formula & symmetry & case & functional & specific surface energy [J m⁻²] \\
\hline
SrPt3Al2 & No. 191 & (10-11) slab & DFT-r2SCAN & 1.48 \\